In the lab, NbC (Fm-3m) shows a mean surface energy of 2.35 J/m². We ran PBE on the (110) facet of B1 niobium monocarbide (14.3 Å film) and found that its surface energy γ is 2.99 J/m^2. When the (001) facet of ordered Sc<sub>0.5</sub>In<sub>0.5</sub>N (space group I4<sub>1</sub>/amd) (6.8 Å film) is calculated with PET-OMat-S (machine-learned potential), the surface energy γ is 0.91 J/m^2. When the (110) facet of SnPbTe<sub>2</sub> (space group P4/mmm) (6.4 Å film) is calculated with r²SCAN, the surface energy γ is 0.14 J/m^2. We ran PET-OMAD-S (machine-learned potential) on the (11-20) surface of In2AsSb (space group P3m1) (4.4 Å film) and found that its surface energy γ is 0.38 J/m^2. We ran EAM (force field) on the (110) facet of L10 PtPd (space group P4/mmm) (17.5 Å film) and found that its surface energy γ is 2.01 J/m^2. When the (010) facet of ordered Sn<sub>0.5</sub>Ge<sub>0.5</sub>O<sub>2</sub> (space group Cmmm) (13.1 Å film) is calculated with PBE+D3(BJ) (remark: doubtful: it includes the strain energy of another functional's geometry), the surface energy γ is 1.24 J/m^2. We ran PBEsol on the (010) facet of CoFe<sub>3</sub> (space group Immm) (4.0 Å film) and found that its surface energy γ is 2.72 J/m^2. We ran LDA on the (11-20) facet of ordered ZnS<sub>0.4</sub>Te<sub>0.6</sub> (space group R3m) (6.1 Å film) (remark: doubtful: it includes the strain energy of another functional's geometry) and found that its surface energy γ is 0.41 J/m^2. When the (110) surface of TiNiSi (space group F-43m) (7.9 Å film) is calculated with PBE, the surface energy γ is 2.35 J/m^2. We ran PBEsol on the (010) surface of AgCuS (space group Cmcm) (6.7 Å film) and found that its surface energy γ is 0.39 J/m^2. We ran r²SCAN on the (010) surface of In3Ga2P3As2 (space group Cm) (4.1 Å film) (remark: doubtful: it includes the strain energy of another functional's geometry) and found that its surface energy γ is 0.54 J/m^2. When the (010) facet of CdSn<sub>2</sub>SeTe<sub>2</sub> (space group P2<sub>1</sub>/m) (4.4 Å film) is calculated with PBE, the surface energy γ is 0.09 J/m^2. We ran PBEsol on the (10-11) surface of Fe4Co (space group R-3m) (8.3 Å film) (remark: doubtful) and found that its surface energy γ is 3.75 J/m^2. When the (010) surface of YSc2In2N5 (space group Immm) (7.0 Å film) is calculated with SevenNet-0 (machine-learned potential), the surface energy γ is 0.90 J/m^2. When the (11-20) facet of ordered LiCl<sub>0.5</sub>Br<sub>0.5</sub> (space group P3m1) (8.0 Å film) is calculated with PET-MAD-S 1.6 (machine-learned potential), the surface energy γ is 0.21 J/m^2. When the (001) surface of MnGe (space group P213) (9.5 Å film) is calculated with PET-OMat-S (machine-learned potential), the surface energy γ is 1.26 J/m^2.